Si(111) with a full layer of H, one on each top Si atom, etch step (*Si)SiH2Cl + H2O(g) → *SiH + SiH2Cl(OH)(g) (H2O breaking the last Si-Si back bond), cell area 1.15 nm²
functional: r2SCAN+rVV10
bond length of the newly formed Si–H bond in the product state: 1.50 angstrom